Calculated properties

Task: estimate the DFT-r2SCAN result for HfTiIrCu (F-43m).
Answer: total DOS at the Fermi energy calculated with SOC 0.85 per eV per atom and cohesion energy calculated with SO coupling 5.80 eV atom⁻¹

Task: estimate the DFT-r2SCAN result for ScPd6Ge (Amm2).
Answer: D(EF) 0.40 per eV per atom

Task: estimate the DFT-r2SCAN result for NaAcTiO4 (P4/nmm).
Answer: EFG tensor eigenvalue Vzz for Ti 2.34 ×10²¹ V/m², asymmetry parameter η of the Ti EFG tensor 0.00, magnitude of e²qQ/h at the Ti site 14.0 MHz and max. NQR freq. (Ti) 2.99 MHz

Q: What does DFT-r2SCAN give for Ti3Nb2Rh2 (I4/mmm)?
A: The reflectivity at 450 nm is 51 %, the reflectivity at 550 nm is 54 %, the reflectivity at 633 nm is 68 % and the reflectivity at 650 nm is 68 %.

Task: estimate the DFT-r2SCAN result for Rb3NaPb2F9 (P-3m1).
Answer: total magnetic moment per atom 0.0 μB per atom

Q: What does r2SCAN + spin-orbit coupling give for Ba4CeMn3O12 (R-3m)?
A: The magnetocrystalline anisotropy K is -0.17 MJ/m³ and the MCA energy is -0.097 meV per magnetic atom.

Q: What does DFT-r2SCAN give for Hf5Ru4Au (P4/mmm)?
A: The plasma frequency is 3.86 eV, the rms electron group velocity at EF is 5.69 ×10⁵ m/s, the ρ0 × λ is 19.8 ×10⁻¹⁶ Ω m², the minimum plasma frequency is 2.98 eV, the maximum plasma frequency is 4.23 eV and the electrical resistivity times electron mean free path (ρ·λ) for transport along the best axis is 17.0 ×10⁻¹⁶ Ω m².

Task: estimate the r2SCAN+U result for Ba5Y8Mn4O21 (I4/m).
Answer: C16 6.1 GPa